First-principles data

MgCaZn3O5 [Imm2]
functional: DFT-r2SCAN
computed minimum direct band gap: 1.952 eV